Computed values

formula, symmetry, case, functional, remark, result
free-standing InSe monolayer with an Sb adatom, -, -, HSE06, "such sites, shapes and spins missed their lab check", "height of antimony above the surface atomic plane of the 2D layer (charge state +1) 2.31 angstrom; Bader net charge on antimony in charge state +1 0.49 e; N_↑ − N_↓ (q = 0) 3 μ_B; N_↑ − N_↓ (q = -1) 0.0 μ_B; dNN(Sb–Se), q = -1 2.53 angstrom; Bader net charge on antimony in charge state -1 0.14 e"
tetragonal (P42/nmc) HfO2 co-doped with 6.25 at.% Sc and 6.25 at.% Ta (cation basis), -, "stress-free, one quasi-random Hf28Sc2Ta2O64 cell", r2SCAN, "not checked against measurements; the tetragonal cell is distorted, and is tetragonal only on average", calculated bandgap (counting any defect levels) 4.38 eV
HfZrO4, Pc, "W on Hf's site next to interstitial O, an ordered alloy, in its lowest form at each charge", r2SCAN, the supercell may bias an open shell's anisotropy; not checked against measurements, "slope of defect formation energy vs. (001) biaxial tensile strain, charge state -1, Fermi level at VBM -42 meV/%; formation energy strain slope, uniaxial tension ∥ [100], q = -1, EF − E_VBM = 0 -23 meV/%"
"initially bare InP(110), after adsorbing 2.0 HBr per nm²", -, 1.47 nm² cell, RPBE//r²SCAN+rVV10, r2SCAN+rVV10 missed its lab check on level shifts, "vacuum-level shift ΔE_vac from the unmodified surface, with the slab-interior potential as reference 0.72 eV"
low-density non-crystalline InGaZnO4 (mass density 5.53 g/cm³), -, "O atom (bonded to 1 In, 1 Ga and 2 Zn; 3.23 Å from the defect) at an O vacancy holding one H (charge +1; as H on metal; the missing O was bonded to 2 In, 1 Ga and 1 Zn; nearest metals Ga at 1.8 Å, In at 2.2 Å, In at 2.6 Å, Zn at 3.6 Å and Zn at 3.7 Å)", HSE06 on r²SCAN geometries, such values missed their lab check; a learned potential made the glass; includes a lasting rearrangement of the glass, ¹⁷O quadrupole coupling constant (C_Q) -3.81 MHz
N⁺ fragment ion production via e⁻ + HC3N → CHCC + N⁺ + 2e⁻ in the gas phase, -, parent molecule: cyanoacetylene, ωB97M-V//ωB97X-D3(BJ), -, 0 K thermochemical limit for the reaction 22.90 eV
polar orthorhombic (Pca21) Hf0.5Zr0.5O2 with Ca on 3.12% of the cation sites and compensating vacancies on 1.56% of the O sites, -, "(111) film at 0% biaxial strain, one quasi-random Zr16Hf15CaO63 cell, lowest unconstrained path found for polarization reversal in 32 formula units", HSE06 on r²SCAN+rVV10 geometries, not checked against measurements, polarisation switching barrier 43.0 meV per formula unit
amorphous In2O3, -, "reaction In-O + H2O → In-OH + H-O of one molecule with one In-O bond, at one 2.02 Å bond picked for a low transition state, with the attacked In bonded to 6 O, and the leaving O to 3 In at angles of 98° and 138° to the bond", r²SCAN+rVV10, "a learned potential made the glass; other bonds change too; rough, as the saddle's unstable mode wasn't resolved; the attacked bond doesn't fully break", transition-state ΔZPE with respect to the free molecule and the bare glass 0.09 eV